Calculated properties

At the rev-vdW-DF2 level, Si(CH3)2 adsorbed on Ir(111) shows a shortest bond from adsorbate Si to surface Ir of 2.39 Å, a C-H bond length within the adsorbate of 1.10 Å and a C-Si bond length within the adsorbate of 1.89 Å.
According to r2SCAN+rVV10, polar orthorhombic (Pca21) HfO2 with Ga on 12.5% of the cation sites and Ta on 12.5% of the cation sites (stress-free, one quasi-random Hf24Ga4Ta4O64 cell, uniform polarization reversal with the polar and spacer layers swapping roles) has a mean travel of the anions relative to the cations of 0.466 Å and an effective charge of an anion over its travel of -1.93 e.
According to hybrid DFT (HSE06), a Li–vacancy defect pair (Li_i–Va_Hf) in monoclinic HfO2 [P21/c] (minimum-energy configuration at every charge state) (remark: not checked against measurements) has a lowest principal value of the elastic dipole (positive if it expands the crystal) (charge -1, Fermi level at the valence band top) of -6.2 eV, a middle principal value of the elastic dipole (positive if it expands the crystal) (charge -1, Fermi level at the valence band top) of -1.2 eV and a highest principal value of the elastic dipole (positive if it expands the crystal) (charge -1, Fermi level at the valence band top) of 9.5 eV.
According to DFT-LDA, wurtzite Al0.67Sc0.33N with substitutional Si (4.17% of cations) and substitutional C (4.17% of anions) (no applied stress, one SQS realization with cell contents Al30Sc16Si2C2N46) (remark: the same calculation in r2SCAN+rVV10 missed its lab check) has an electromechanical coupling kt² of 23.5 %.
According to CCSD(T)//ωB97X-D3(BJ), the gas-phase dissociative ionization e⁻ + InMe(CF3) → InMe + CF3⁺ + 2 e⁻ (remark: not checked against measurements) has a thermochemical threshold energy at 0 K of 10.18 eV.
According to ωB97M(2)//PBE0-D3(BJ), the gas-phase reaction MoO2(OMe)2 → MoO2(OMe) + OMe (remark: not checked against measurements) has a bond dissociation enthalpy at 298 K of 405.1 kJ/mol.
At the r2SCAN-D4//ωB97X-D3(BJ) level, the gas-phase ion-pair formation e⁻ + SbPhCl2 → SbCl2⁻ + Ph⁺ + e⁻ (remark: not checked against measurements; a ground state's spin is unsure) shows a thermochemical threshold energy at 0 K of 9.19 eV.
According to DFT (r2SCAN), a Zn atom (bonded to 4 O; 3.26 Å from the defect) at an O vacancy (charge 0; the missing O was bonded to 1 In and 2 Ga; nearest metals In at 1.5 Å, Ga at 1.7 Å, Ga at 2.8 Å, Zn at 3.2 Å and Zn at 3.3 Å) in amorphous indium gallium zinc oxide with an atomic ratio of In:Ga:Zn = 2:1:1 (remark: not checked against measurements; a learned potential made the glass; with the core hole its sign may differ) has an initial-state Zn 1s binding-energy shift (relative to its element's mean in the defect-free film) of 0.08 eV and an initial-state Zn 1s binding-energy shift (relative to the same atom without the defect) of 0.00 eV.